First-principles data

With r2SCAN+rVV10, we obtain for Y6TcI10 (P-1) a largest spin moment within a sphere of 0.24 μB.
Calculations on AcCrSbO6 (Cc) with r2SCAN+U yield a largest spin moment within a sphere of 1.69 μB and a best other order less best altermagnet of -2.6 meV per magnetic atom.
Calculations on V4O5F7 (P1) with r2SCAN+U yield a largest spin moment within a sphere of 0.78 μB.
Calculations on Ba2Cu2CrF12 (P-1) with r2SCAN+U yield a largest spin moment within a sphere of 1.70 μB.
With r²SCAN, we obtain for Zr6FeP2 (P-62m) a largest spin moment within a sphere of 1.78 μB.
Calculations on VAu (C2/m) with r²SCAN yield a largest spin moment within a sphere of 1.34 μB.